Simulation summary

crystal, symmetry, system, method, volume [Å³ per atom]
InGaAlP3, P3m1, -, PET-OMat-S (machine-learned potential), 23
Ge2Sb2Se2Te3, "Cm, #8", (100) in-plane biaxial strain of -0.75%, DFT-PBEsol, 28